r2SCAN run on IrCu3 (space group No. 62) finished: computed band gap = 0.00 eV